We ran r2SCAN+U+rVV10 on the Ti2Mn2F15(001) surface (space group P21) and found that its ionization energy is 10.4 eV.
When InLa2Ge2 (space group P4/mbm) is calculated with r2SCAN+rVV10, the density is 6.83 g/cm³, the energy above competing phases is -40 meV/atom, the cohesive energy is 4.73 eV/atom and the states at Fermi level is 0.46 per eV per atom.
We ran PBEsol on In2Hf5B8 (space group P-6m2) and found that its formation energy is -0.9 eV/atom.
When Zn4La3Ba (space group Im-3m) is calculated with r²SCAN, the volume is 28 Å³/atom.
When CoNi3O4 (space group Cmmm) is calculated with r2SCAN+U, the density is 6.69 g/cm³ and the energy above competing phases is 4 meV/atom.
When Hf3Ta2N6 (space group P-3m1) is calculated with r²SCAN, the density is 12.20 g/cm³, the energy above competing phases is 194 meV/atom, the cohesive energy is 7.29 eV/atom and the states at Fermi level is 0.06 per eV per atom.
When VGe2 (space group P6222) is calculated with r2SCAN+rVV10, the largest atomic moment is 0.42 μB, the magnetisation is 0.11 T, the size of the spin polarisation at Fermi level is 34 % and the lead of parallel spins over the best other order is 7 meV per magnetic atom.
When Ni2Te3 (space group R-3c) is calculated with r²SCAN, the density is 7.70 g/cm³, the energy above competing phases is 56 meV/atom, the cohesive energy is 3.39 eV/atom and the states at Fermi level is 0.56 per eV per atom. When NiTe1.5 (alloy) is measured, the density is 7.87 g/cm³ (powder, X-ray density).